- Sr4ZnSn8 in Pmm2, no. 25: r²SCAN Vzz(Zn) -0.61 ×10²¹ V/m², asymmetry parameter η of the Zn EFG tensor 0.10, Zn quadrupolar coupling constant CQ (absolute value) 1.80 MHz, highest nuclear quadrupole resonance frequency of zinc 0.539 MHz
- Fr2NbBr4Cl2 in I4/mmm, no. 139: r2SCAN+rVV10 Vzz(Fr) -6.17 ×10²¹ V/m², asymmetry parameter η of the Fr EFG tensor 0.00, Vzz(Nb) 8.58 ×10²¹ V/m², asymmetry parameter η of the Nb EFG tensor 0.00, Nb quadrupolar coupling constant CQ (absolute value) 66.4 MHz, highest nuclear quadrupole resonance frequency of niobium 11.1 MHz
- RbNpCl2F6 in Immm: r2SCAN+rVV10 Vzz(Rb) -5.17 ×10²¹ V/m², asymmetry parameter η of the Rb EFG tensor 0.30, Rb quadrupolar coupling constant CQ (absolute value) 16.7 MHz, highest nuclear quadrupole resonance frequency of rubidium 8.48 MHz, Vzz(Cl) 56.9 ×10²¹ V/m², asymmetry parameter η of the Cl EFG tensor 0.05
- RhAu3Zn6 in P21/m, no. 11: r²SCAN Vzz(Rh) -1.99 ×10²¹ V/m², asymmetry parameter η of the Rh EFG tensor 0.62